Simulation summary

B3LYP-D4/C-PCM gives the second intermediate for oxidative attack of aqueous H2O2 on the Ga-P bond of the GaP model cluster GaCl2(H2O)-PH2 (3 further explicit waters, etchant at 1 mol/L, multistep oxidation; at this point: with the bond whole and a new group other than water on the metal) a Ga-P distance (bond to the leaving group) of 2.540 Å.